r2SCAN meta-GGA predicts that InB4NAs4 [R3m] ((10-10) in-plane biaxial strain of +1.2%) has an energy relative to the unstrained cell of 4.137 meV/atom and a mean in-plane stress, positive in tension of 3.800 GPa.

HSE06 hybrid DFT gives Ag3Ga [Pm-3m] (-0.8% biaxial strain in the (111) plane) a lowest optical phonon at the zone centre (negative if imaginary) of 84.99 cm⁻¹.

DFT (PBEsol) predicts that CuNiBa [P-6m2] has a phonon-limited resistivity at 300 K of 14.3 μΩ cm.

GW (G₀W₀@HSE06) predicts that Al5GaSbAs5 [P3m1] (biaxially strained by -4.5% in the (0001) plane, cell otherwise fixed) has a computed smallest direct gap of 1.675 eV.

optB88-vdW predicts that MgP3 [R-3m] has a computed band gap of 0.00 eV.

TPSS predicts that ZnRu4La2Ge3 [P-4m2] (remark: doubtful: it includes the strain energy of another functional's geometry) has a formation energy of -0.47 eV/atom.

r2SCAN meta-GGA predicts that ZrAuLi [I4mm] has a formation energy of -0.29 eV/atom.

HISS gives TaZr5 [P-62m] (remark: without LO-TO splitting) a highest zone-center phonon frequency of 224 cm-1.